Calculated properties

When a vacancy on the Bi sublattice (v$_{\mathrm{Bi}}$) in BiMgVO$_5$ (No. 14) is calculated with r2SCAN with HSE06 band edges (remark: further charges may be stable), the transition level above valence band (-2/-3) is 1.88 eV and the transition level below conduction band (-2/-3) is 2.52 eV.